Mo_Al near the a-Al2O3/monolayer MoS2 interface (4-coordinated site (all O) in amorphous Al2O3, 2.3 Å away from interface 1) was studied in HSE06+D3(BJ) (remark: one site in one model; one charge is only metastable; this method missed its lab check; includes rebonding), where its vertical trap level above E_V of monolayer MoS2 for charge 0 to +1 equals 0.78 eV, its energy gained by relaxing the defect in charge state +1 from the geometry of charge state 0 equals 1.72 eV and its configuration-coordinate difference ΔQ between the +1 and 0 charge states equals 15.6 amu^½ Å.